DFT-r2SCAN run on ScMnPt2 (space group Pmmm), (110) surface finished: surface energy γ = 1.35 J m⁻²
DFT-r2SCAN run on CeHf7O16 (space group P-1) finished: modulus of rigidity = 85 GPa, tensile modulus = 224 GPa
RPBE run on Ta3MnRu4 (space group P4/mmm), (100) facet (remark: on the TaMnRu2 side of (100), O next to Ta, H to Ru and Ta) finished: dissociation barrier of adsorbed H2O (RPBE) = 0.34 eV, RPBE transition-state energy for H2O dissociation = -0.30 eV
DFT-r2SCAN run on SrNbO3 (space group Pnma) finished: formation energy from the elements = -3.10 eV atom⁻¹
DFT-HSE06 run on barium stannate (space group R-3) finished: calculated bandgap = 4.48 eV [experimental value: BaSnO3 (cubic perovskite, Pm-3m): band gap 3.0 eV (indirect, approximate)]
r2SCAN+rVV10 run on BeCdSn2As4 (space group I-4) finished: net magnetic moment μ = 0.00 Bohr magnetons per atom
r2SCAN+rVV10 run on AgIn2I3 (space group Pnma), (012) facet (remark: perhaps lowered by a distortion) finished: surface energy γ = 0.24 J m⁻²
DFT-HSE06 run on Cs3Ta(O2)4 (space group I-42m) finished: calculated smallest direct band-gap energy E_g,dir = 5.58 eV